* gas-phase dissociation Hf(SiH3)(NMe2)3 → Hf(NMe2)3 + SiH3: r2SCAN-D4//ωB97X-D3(BJ) (remark: not checked against measurements) 0 K bond dissociation energy 2.94 eV